Computed values

LDA run on IrNiSi (space group F-43m), Sb substituting for Si, 1 in 8 (remark: doubtful: it includes the strain energy of another functional's geometry) finished: substitution energy E_sub = 2.90 eV
MACE-MPA-0 (machine-learned potential) run on ordered MnAs0.5Sb0.5 (space group P-6m2, #187) finished: ΔHf = -0.16 eV/atom